α-Al2O3 [R-3c], Na on Al's site, charge -2, C3 symmetry by PBEsol at r²SCAN's lattice → average Na–O bond length over 3 bonds to the defect Na 2.024 Å
rhombohedral AlLaO₃, Va_Al-Hᵢ associate, charge -2, atom: Al with 6 O at 1.81 to 1.93 Å, 3.8 Å from the defect by r²SCAN ΔSCF (remark: such values missed their lab check, which had only other elements) → Al 2p core-level shift relative to the perfect crystal -0.51 eV, initial-state contribution to the Al 2p core-level shift relative to the perfect crystal -0.48 eV, final-state contribution to the Al 2p core-level shift relative to the perfect crystal -0.03 eV
PtSSe on PtSe₂ with the Se plane at the interface (Se-Pt-S upward), sliding from AbC AcB to AbC BaC stacking, bottom-up stacking notation, uppercase anions, strained into a commensurate 1×1 cell by LDA (remark: not checked against measurements; the LDA lacks long-range dispersion) → interlayer binding energy per area in AbC BaC stacking 16.04 meV/Å²
bare TiN(100), band of the Ti-N stretch of N bonded to Hf and five Ti (mixed with the motion of the slab's own bonds; one mode per cell) at the reacting site after the step HfCl4 → HfCl3* + Cl*, 1.2 nm² cell by rev-vdW-DF2 (remark: the product may have lower forms) → mean length of the bonds involved in the stretch 2.213 Å